RPBE//rev-vdW-DF2 run on reaction Ta(N(CH3)2)2(NH3)* → Ta(N(CH3)2)2* + NH3* on N-terminated ε-TaN(10-11) (remark: this method puts whole depositions too far uphill) finished: reaction energy with each species adsorbed separately = -0.95 eV
optB88-vdW//rev-vdW-DF2 run on the reaction MoO2Br2* + Si* → MoO2Br* + SiBr* on Mo(321) (remark: this method puts whole depositions too far uphill) finished: reaction energy with each species adsorbed separately = 1.51 eV
RPBE//rev-vdW-DF2 run on the reaction Ir(cod)* + O* → Ir* + cyclo[CH(O)CH2CH2CHCHCH2CH2CH]* on Ir(111), cod: 1,5-cyclooctadiene (remark: this method puts whole depositions too far uphill) finished: reaction energy with each species adsorbed separately = 2.51 eV
rev-vdW-DF2 run on reaction dmpd* → CH3C(CH)CHC(CH2)CH3* + H* on Ru(10-15), dmpd: 2,4-dimethylpentadienyl (remark: not checked against measurements) finished: reaction energy with each species adsorbed separately = 0.35 eV
r2SCAN+rVV10 run on amorphous HfO2 with 6.7 OH per nm², reaction Hf(NMe2)4 → HfC8H24N4(H)* (in which the surface's O-H bond parts, with what it took from the surface in brackets; Hf(NMe2)4 = tetrakis(dimethylamido)hafnium) at a full inhibitor layer of methoxytrimethylsilane (bound by SiMe3(OMe) + H* → SiC3H9* + CH4O; 2.5 per nm²), 1.19 nm² cell (remark: not checked against measurements; a product has no bond to the surface, and might desorb; one patch of a glass that a learned potential made) finished: E(adsorbed products) − E(separated reactants) = -0.79 eV
optB88-vdW//r2SCAN+rVV10 run on bare Cu(111), reaction [CH3S]* + Ru(EtCp)2 → EtCp* + [CH3S]Ru(EtCp)* (Ru(EtCp)2 = bis(ethylcyclopentadienyl)ruthenium) at a full inhibitor layer of methanethiol (bound by MeSH → CH3S* + ½ H2; 6.1 per nm²), 1.48 nm² cell (remark: not checked against measurements; a product has no bond to the surface, and might desorb) finished: E(adsorbed products) − E(separated reactants) = 0.57 eV
rev-vdW-DF2 run on CH₂NH* dissociation to CH₂N* and H* on NiSi(010) with mixed Ni/Si termination (indexed with b < a < c) (remark: not checked against measurements) finished: reaction energy with each species adsorbed separately = 0.51 eV
optB88-vdW//r2SCAN+rVV10 run on W (110), bare, reaction HfCp(NMe2)3 → C11H22HfN3* + H* (by C-H scission; HfCp(NMe2)3 = (cyclopentadienyl)tris(dimethylamido)hafnium) at a full inhibitor layer of thiophene (bound by thiophene → C4H4S*; 2.7 per nm²), cell footprint 1.48 nm² (remark: not checked against measurements; a product has no bond to the surface, and might desorb) finished: E(adsorbed products) − E(separated reactants) = -0.21 eV
rev-vdW-DF2 run on the reaction Ru(CO)4* → Ru(CO)3* + CO* on Al-terminated RuAl(100) (remark: this method puts whole depositions too far uphill) finished: reaction energy with each species adsorbed separately = -0.68 eV
rev-vdW-DF2//r2SCAN+rVV10 run on amorphous SiO2 with 4.1 OH per nm², reaction O-H* + O-Si(nPr)(OMe)2* → (O)2Si(nPr)(OMe)* + MeOH (later ligand exchange; following O-H* + Si(nPr)(OMe)3 → O-Si(nPr)(OMe)2* + MeOH; the grafted Si is bonded to one O of the surface), 1.45 nm² cell (remark: not checked against measurements; one patch of a glass that a learned potential made) finished: reaction energy with products at infinite separation = 0.70 eV, reaction energy ΔE before by-product desorption, products adsorbed = 0.37 eV, desorption energy of the volatile product = 0.33 eV
optB88-vdW//r2SCAN+rVV10 run on TiN(100) (clean surface), reaction HfCp2Cl2 → Hf(C5H5)Cl2* + C5H5* (HfCp2Cl2 = dichlorobis(cyclopentadienyl)hafnium), cell footprint 1.16 nm² (remark: not checked against measurements) finished: reaction energy with the products still adsorbed and the surface annealed, referenced to the separated reactants = -2.15 eV
rev-vdW-DF2 run on the reaction star-C4* → CCC* + C* on Rh(211), star-C4: three bare carbon atoms around a fourth (remark: not checked against measurements) finished: reaction energy with each species adsorbed separately = -1.23 eV
rev-vdW-DF2 run on dissociation of adsorbed CH₂NH₂ into CH₂NH* and H* on Si-terminated t-MoSi₂(112) (tetragonal) (remark: not checked against measurements) finished: reaction energy with each species adsorbed separately = -0.22 eV
rev-vdW-DF2 on r2SCAN+rVV10 geometries run on amorphous-phase Si₂N₂O, reaction Si-N + H2 → Si-H + H-N of one molecule with one Si-N bond, single representative site, d(Si–N) = 1.69 Å, attacked Si coordination: 1 O + 3 N, leaving N coordination: 3 Si, ∠Si–N–Si = 90° and 156° to the breaking bond (remark: the same calculation in r2SCAN+rVV10 missed its lab check on reaction energies; a learned potential made the glass; the attacked bond doesn't fully break) finished: reaction energy relative to the gas-phase molecule and the pristine glass (negative = exothermic) = 2.02 eV
r2SCAN+rVV10//rev-vdW-DF2 run on CCCHCCC* fragmentation step giving CCHCC* + C2* on an IrAl(110) slab with an Al/Ir mixed termination (remark: not checked against measurements) finished: reaction energy with each species adsorbed separately = -0.07 eV
rev-vdW-DF2 run on Al(N(CH₃)₂)Cl(ad) dissociation to AlCl(ad) + N(CH₃)₂(ad) over Al₃Ti(110) with Al termination (remark: this method puts whole depositions too far uphill) finished: reaction energy with each species adsorbed separately = 0.44 eV
RPBE//rev-vdW-DF2 run on surface reaction CHNH_ads → CNH_ads + H_ads on C54-type TiSi₂(131) terminated by both Si and Ti atoms (axis convention a < b < c) (remark: not checked against measurements) finished: reaction energy with each species adsorbed separately = 0.58 eV
RPBE//rev-vdW-DF2 run on TiCl(ads) → Ti(ads) + Cl(ads) on γ-TiAl(110) (Al-terminated) (remark: this method puts whole depositions too far uphill) finished: reaction energy with each species adsorbed separately = 1.01 eV
r2SCAN+rVV10 run on non-crystalline SiOₓ of composition x = 1.75 (Si₄₀O₇₀ cell), reaction Si-Si + HF → Si-F + H-Si of one molecule with one Si-Si bond, at one 2.35 Å bond picked for a low product, with the attacked Si bonded to 3 O and 1 Si, and the leaving Si to 3 O and 1 Si at angles of 106°, 111° and 113° to the bond (remark: this method missed its lab check on reaction energies; the glass is a bond-switching model) finished: reaction energy relative to the gas-phase molecule and the pristine glass (negative = exothermic) = -1.98 eV
r2SCAN+rVV10 run on amorphous TiO2 with 4.1 OH per nm², reaction O-H* + RuO4 → O-RuO3(OH)*, 1.46 nm² cell (remark: not checked against measurements; one patch of a glass that a learned potential made) finished: E(adsorbed products) − E(separated reactants) = 0.04 eV